Calculated properties

| Crystal | Space group | Functional | Calculated electronic band gap [eV] |
|---|---|---|---|
| Cd3Mg2Se6Zn | P-4m2, #115 | optB88-vdW | 1.13 |
| YRuZn | P-6m2 | HSE12s+SOC | 0.00 |